Computed values

PBEsol on HSE06 geometries run on diamond cubic Si (Fd-3m), Se on Si's site next to a vacancy of Si, charge +1, spin 1/2, about Cs symmetry, nucleus: Se with 3 Si at 2.43 to 2.44 Å, part of the defect, 3.9 Å from the atom with the most spin (remark: rough, as it's sensitive to the k-mesh; the isotropic part lacks core polarization; in a test radical the isotropic part was over 25% off the all-electron value) finished: A_iso(⁷⁷Se) = 50.0 MHz, axial part b of the ⁷⁷Se hyperfine interaction (A∥ = a_iso + 2b) = -0.47 MHz